CrB-type YbSi [Cmcm] by PBEsol (remark: doubtful) => density of states within about 0.2 eV of the Fermi energy 0.399 states/eV per atom, ⟨vF⟩ 3.843 10⁵ m/s